First-principles data

Calculations on Hf substituting for Bi in BiIn3Se6 [P21/m] (1 in 4) with r2SCAN+rVV10 yield a calculated widest gap near the Fermi level of 1.148 eV and a calculated gap between filled and empty levels of 0.000 eV.
Calculations on As substituting for Se (site 1 of 4) in Sc2GeSe4 [R3m] (1 in 16) with HSE06 yield a calculated widest gap near the Fermi level of 0.281 eV and a calculated gap between filled and empty levels of 0.000 eV.